First-principles data

Within DFT-PBEsol, a (10-10)-oriented LaCu3Ge2 surface (space group P6_3/mmc, No. 194) (t_film = 10.6 Å) is found to have a DOS within ~0.2 eV of EF of 0.533 states/eV per atom.
As measured, BN (hexagonal, P63/mmc) has a band gap of 5.9 eV (direct). Within HSE06+SOC, w-boron nitride (space group P6_3mc, No. 186) is found to have a calculated widest DOS gap near the Fermi level EF of 6.530 eV and a calculated HOMO-LUMO gap of 6.530 eV.
Within DFT-PBEsol, La8Co3Pd (space group R-3m, No. 166) is found to have a mass density of 6.806 g/cm^3, a mean nearest-neighbour (NN) spacing of 2.743 angstrom, a lattice parameter a of 8.278 angstrom, a c-axis length of 17.20 angstrom, an average distance between Pd and its 6 nearest neighbours of 2.901 angstrom and an average distance between Co and its 6 nearest neighbours of 2.746 angstrom.
V_B[0] in Zr2MoB6 (space group P6/mmm, No. 191) (supercell of 27 atoms) was studied in DFT-r2SCAN, where its mean radial displacement of the defect's first coordination shell (positive outward) equals 0.082 angstrom and its maximum host-atom displacement Δr_max equals 0.150 angstrom.
Ti6O2N (space group P4_2/mnm, No. 136) was studied in HSE12s, where its DOS within ~0.4 eV of EF equals 0.423 states/eV per atom.
a (10-10)-oriented Zr2Ge surface (space group P-62m, No. 189) (t_film = 6.4 Å) was studied in SOGGA, where its work function φ equals 3.72 eV.
P_Te in SrAgTeF (space group P4/nmm, No. 129) (1/8 substitution) was studied in RS-DDH (remark: doubtful), where its net μ_spin per cell equals 1 μ_B.
Within r2SCAN+D3(BJ), CsRbBr2F2 (space group I4mm, No. 107) is found to have a volume per atom of 28.3 Å3/atom.
Al2BN3 (space group Amm2) was studied in r2SCAN+rVV10, where its mass density equals 2.688 g/cm^3, its mean nearest-neighbour (NN) spacing equals 1.572 angstrom, its lattice parameter a equals 5.975 angstrom, its lattice parameter b equals 8.767 angstrom, its c-axis length equals 5.037 angstrom and its average distance between B and its 3 nearest neighbours equals 1.467 angstrom.
V_Se[0] (site 4 of 8) in Cu4Ga3AlSe8 (space group P1, No. 1) (supercell of 32 atoms) was studied in M05, where its calculated widest DOS gap near the Fermi level EF equals 2.863 eV and its calculated HOMO-LUMO gap equals 2.863 eV.
In_Mo in NbMoSi2C4 (space group P3m1, No. 156) (1/4 substitution) was studied in DFT-PBEsol, where its substitution energy equals 0.85 eV.
Within DFT-r2SCAN, Sn_In in ScZrIn (space group P6_3/mmc, No. 194) (1/12 substitution) is found to have a substitution energy of -0.66 eV.
Within optPBE-vdW, VPt2Si3 (space group P-4m2, No. 115) is found to have a total magnetic moment per atom of 0.13 μB/atom.
RbMn4CrS8 (space group Cm, No. 8) was studied in SevenNet-l3i5 (machine-learned potential), where its B0 equals 1 GPa.
A neutral O vacancy (next to 3 Si) in ZrSi3O8 (space group Cmmm) (24-atom cell) was studied in DFT-HSE06, where its calculated HOMO-LUMO gap equals 2.247 eV.
P substituting for Te in UAsTe (space group P4/nmm) (1 in 8) was studied in DFT-r2SCAN (remark: doubtful: it includes the strain energy of another functional's geometry), where its substitution energy equals 0.80 eV.
Zr2Ti3VC6 (space group P4/mmm, No. 123) was studied in DFT-r2SCAN, where its lattice parameter a equals 3.159 angstrom and its c-axis length equals 13.24 angstrom.
Within HISS, a neutral Br vacancy in a sheet of YHBrI (36-atom cell) is found to have a calculated widest DOS gap near the Fermi level EF of 2.510 eV, a calculated HOMO-LUMO gap of 1.516 eV and a net μ_spin per cell of 1 μ_B.
Within PBEsol+DMFT, a neutral Ni vacancy (site 3 of 5) in FeNi14Si (space group P4/mmm) (32-atom cell) is found to have a largest local d moment surviving at long times in the paramagnet of 2.488 μ_B and a max. instantaneous d moment of 2.727 μ_B.
V_Sc[0] in ScNi2Au (space group P4/mmm, No. 123) (supercell of 32 atoms) was studied in vdW-DF, where its DOS within ~0.4 eV of EF equals 0.622 states/eV per atom.
Within LAK, CsRbMgCrH6 (space group P3m1, No. 156) is found to have a volume per atom of 17.0 Å3/atom.
Mo_Ta[0] (site 4 of 5) in Ta7Mo (space group Pmmm, No. 47) (supercell of 32 atoms) was studied in DFT-PBEsol, where its DOS within ~0.4 eV of EF equals 1.128 states/eV per atom.
Within DFT-r2SCAN, linzhiite (iron disilicide) is found to have a DOS within ~0.2 eV of EF of 0.384 states/eV per atom and an avg. Fermi velocity vF of 2.549 10⁵ m/s.
ZnCdHg2Te4 (space group Cm) was studied in DFT-PBEsol, where its formation enthalpy equals -0.23 eV atom⁻¹.
When ZnTe (zincblende, F-43m) is measured, the electron affinity is 3.53 eV (300 K). Within DFT-PBEsol, the (100) surface of ZnTe (space group Pmmn) (8.6 Å film) is found to have a conduction band minimum below the vacuum level of 3.56 eV.
Within DFT-HSE06, ScRhGe (space group P-62m, No. 189) is found to have a calculated band gap of 0.00 eV.
GaBN2 (space group P-4m2, No. 115) was studied in DFT-r2SCAN, where its volume per atom equals 8.4 Å3/atom.
SrScHfPt2 (space group I-4m2) was studied in DFT-r2SCAN, where its formation enthalpy equals -0.99 eV atom⁻¹.
Cl_S (site 3 of 7) in TaW3S7Te (space group P1, No. 1) (1/14 substitution) was studied in r2SCAN+D3(BJ), where its substitution energy equals -0.21 eV.
SrCuGaSi2 (space group I-4m2, No. 119) was studied in HSEsol, where its calculated band gap equals 0.00 eV.
Within PET-MAD-S 1.6 (machine-learned potential), Hf7TiRu2 (space group P1, No. 1) is found to have a formation enthalpy of -0.30 eV atom⁻¹.
The (11-20) surface of LaYNi4Sn2 (space group P-6m2) (4.3 Å film) was studied in vdW-DF, where its DOS within ~0.2 eV of EF equals 0.602 states/eV per atom.